Calculated properties

According to rev-vdW-DF2, the nitrogen atom adsorbed on the Co/Si termination of CoSi(100) (N adlayer at 5.1 at./nm² (4 at./cell), energetically preferred site of the most weakly held atom, rest of the layer still on the surface) (remark: metastable, as a structure with two adatoms bonded lies lower) has a lowest of the three vibrational frequencies of N (host atoms fixed) of 284 cm^-1, a N vibrational frequency (second highest of three modes, frozen lattice) of 468 cm^-1 and a N vib. freq. (fixed host, max. of 3 modes) of 684 cm^-1.

At the PBEsol ΔSCF on r2SCAN+rVV10 geometries level, a C atom (bonded to 3 H and C; one of 2 alike) of intact adsorbed Ru(EtCp)2 on fluorinated (001)-oriented m-HfO$_{2}$ slab with 7.6 bridge-bonded F atoms per nm² (surface coverage 0.95 nm⁻²) (remark: not checked against measurements; one of several forms of this termination; the surface is metastable, as it has a lower form) shows a core-level C 1s binding-energy shift (relative to C bonded to 3 H and C in gaseous Ru(EtCp)2) of -0.42 eV.

At the HSE06 on r2SCAN geometries level, BP (F-43m) with Sn on 1.56% of the B sites (6.7×10²⁰ cm⁻³) (periodic array of neutral dopants, at the undoped r2SCAN lattice, no spin-orbit coupling) (remark: this method missed its lab check) shows a calculated host band gap change from the same number of free electrons alone (jellium countercharge, no dopant atoms) of -0.021 eV, an electron effective mass from the plasma frequency (undoped host in jellium, same n) of 0.368 m0 and an unscreened ω$_{p}$ of the jellium-compensated pristine host at equal electron concentration of 1.58 eV.

According to r2SCAN, a Ga atom (bonded to 4 O; 3.84 Å from the defect) at an O vacancy with one H 3.4 Å away (charge -1; as H on metal; the missing O was bonded to 2 In, 1 Ga and 1 Zn; the metals nearest to the vacant site are In at 1.5 Å, In at 1.8 Å, In at 2.6 Å, In at 2.8 Å and Ga at 3.4 Å) in amorphous In-Ga-Zn oxide (In:Ga:Zn = 2:3:1) (remark: not checked against measurements; a learned potential made the glass; metals trap two of the electrons, and in HSE06 such forms are almost never as stable as charge +1; without the cell's charged background, about 0.2 eV higher per unit of positive charge; with the core hole its sign may differ) has an initial-state Ga 1s core-level binding energy shift relative to the Ga average in the defect-free film of 0.15 eV and a Ga 1s BE shift (initial state only, same atom, defective minus pristine) of 0.17 eV.

According to HSE06 ΔSCF on r2SCAN geometries, the O atom (of those within 4 Å) whose 1s level changes most at an O vacancy (charge +2) in a-GaZnO (Ga:Zn = 5:1) (remark: not checked against measurements; a learned potential made the glass; without the cell's charged background, about 0.2 eV higher per unit of positive charge; some sites include a lasting rearrangement of the glass) has a mean O 1s core-level binding-energy shift over 35 sites (relative to the O mean in the defect-free film) of 0.52 eV, an O 1s core-level binding energy shift relative to the O average in the defect-free film (minimum over 35 sites) of -0.60 eV, a highest of 35 site-resolved oxygen 1s binding-energy shifts, with the oxygen mean in the defect-free film taken as zero of 1.72 eV, an O 1s core-level binding energy shift relative to the O average in the defect-free film, averaged over the 6 sites bonded to 2 Ga and 1 Zn of 0.07 eV, a site-averaged O 1s CLS in 3-fold gallium coordination (20 sites, site BE minus mean O BE in the defect-free film) of 0.76 eV and an O 1s core-level binding energy shift relative to the O average in the defect-free film, averaged over the 5 sites bonded to 3 Ga and 1 Zn of 0.34 eV.

According to r2SCAN+rVV10, the reaction SiH3CH3(g) → SiH2CH3* + H* (dissociative adsorption) at two top atoms that face each other across a trough (bare Si and bare Si) on hydrogen-passivated silicon (110) surface outside the reaction site (cell cross-section 1.25 nm² parallel to the surface) has a ZPE correction to the activation barrier, relative to the adsorbed state of -0.02 eV, a difference in zero-point energy between the transition state and the separated reactants of 0.01 eV, a zero-point vibrational energy (ZPVE) correction to the adsorption energy of the reactant before it reacts of 0.03 eV and a ΔE$_{ZPE}$ of the product state, referenced to the separated reactants of 0.06 eV.

At the r2SCAN ΔSCF on r2SCAN+rVV10 geometries level, a Sb atom (in C6H18SbSi2Sn; bonded to 2 Si and Sn) of the adsorbed product of the step O-SnCl* + Sb(SiMe3)3 → O-Sn(Sb(SiMe3)2)* + SiMe3Cl (earlier: SnCl2 binds at O-H and loses Cl as HCl) on OH-terminated α-cristobalite SiO$_{2}$(101) bearing 4.9 single Si–OH groups per square nanometer (surface coverage 0.61 nm⁻²) (remark: its lab check passed, but had no case like this; its calibration, in a metal, may not carry over; the product may have lower forms) shows a Sb 3d5/2 core-level binding energy (CLBE, from the surface's pre-adsorption vacuum level, aligned to one measured peak) of 532.59 eV.

At the HSE06 level, substitutional Li on the Ga site (Li$_{\mathrm{Ga}}$) in α-Ga$_{2}$O$_{3}$ (remark: a further charge may be stable) shows a lowest stable charge state q of -2 e.